First-principles data

HfSnGe₂O₈ [Cmmm, no. 65] by DFT (LDA) → volume 10.6 Å³/atom
Al₃BP₄ [Pmm2, no. 25] by QSGW → theoretical band gap 1.96 eV
Cd₄SSe₂Te [R3m, no. 160], (101̄0)-plane biaxial strain: -2% by Stillinger-Weber (force field) → volume 27.7 Å³/atom
Ac₂S₂Te [P3̄m1, no. 164] by hybrid DFT (HSE06) → volume 33.2 Å³/atom
Ti₃NbC₃N [Amm2, no. 38] by DFT-PBEsol → lowest optical phonon at the zone centre (negative if imaginary) 193.2 cm⁻¹, electron-phonon coupling constant λ 0.491, electrons' mean free path at 300 K 6.531 nm
MnCo₄Ga₃ [R3̄m, no. 166], (0001)-plane biaxial strain: -3.6% by DFT (r2SCAN) → lowest optical phonon at the zone centre (negative if imaginary) 155.1 cm⁻¹
MgSc₂HfN₄ [P2/m, no. 10], uniaxial [100] strain of +3%, laterally clamped by HISS+SOC → theoretical band gap 1.21 eV
NaBC [P63/mmc] by DFT-PBEsol (remark: without LO-TO splitting) → highest zone-center phonon 1067 cm-1
ScAsO₄ (scandium arsenate) [P2/c, no. 13] by SevenNet-l3i5+D3(BJ) (machine-learned potential) → volume 10.5 Å³/atom
TiRhNiAl [F4̄3m, no. 216] by BEEF-vdW → bulk modulus 173 GPa
RbKSb₂S₄ [C2, no. 5], (001)-plane biaxial strain: +0.8% by DFT (LDA) → theoretical band gap 1.62 eV
ScCuSe₂ [R3̄m, no. 166] by DFT-PBEsol → formation energy -0.96 eV/atom
quaternary Heusler MnCoNiSn [F4̄3m, no. 216] by LDA+SOC → density of states within about 0.2 eV of the Fermi level 0.921 states/eV per atom, largest spin moment on one atom 3.280 μB, largest orbital moment on one atom, in size 0.049 μB
Al3P2As [Imm2] by GFN1-xTB (tight binding) → lowest optical phonon at the zone centre (negative if imaginary) 88.17 cm⁻¹
Cd₂Zr₂Zn [I4/mmm, no. 139], in the unit cell of Mg₂Zr₂Zn by N12 → density of states within about 0.2 eV of the Fermi level 0.696 states/eV per atom
Sn₂GeSiO₈ [Cmmm, no. 65] by WC → theoretical band gap 1.31 eV
NaIn₂SbTe₂ [I4̄m2, no. 119] by PET-OMAD-S (machine-learned potential) → lowest optical phonon at the zone centre (negative if imaginary) 31.86 cm⁻¹
InAsO4 [I41/amd] by DFT (r2SCAN) (remark: doubtful: two programs disagree under PBEsol) → mean distance from the As site to its 4 nearest neighbours 1.698 Å
PdNi₂Ga [P4/mmm, no. 123], under biaxial strain of +1.6% in the (110) plane, other dimensions fixed by PET-OMat-S (machine-learned potential) → lowest optical phonon at the zone centre (negative if imaginary) 104.7 cm⁻¹
NiIr₂ [P3̄m1, no. 164] by optB88-vdW → density of states within about 0.2 eV of the Fermi level 1.390 states/eV per atom, mean Fermi velocity 3.772 10⁵ m/s
RhIn6 [P4/mmm], on the lattice of NiIn6 by HISS+SOC → theoretical band gap 0.00 eV
In₄SbP₃ [P4̄3m, no. 215] by DFT (r2SCAN) → electron effective mass 0.04 m_e
In₄GaN₅ [R3̄m, no. 166] by PET-MAD-S 1.6 (machine-learned potential) → shear modulus (Hill average) 89.89 GPa, Young's modulus (Hill average) 233.9 GPa, elastic constant C11 330.4 GPa, elastic constant C12 157.8 GPa, elastic constant C13 98.34 GPa, elastic constant C33 391.0 GPa
PtNi3Ge2Si2 [Amm2] by hybrid DFT (HSE06) → density of states within about 0.2 eV of the Fermi level 0.212 states/eV per atom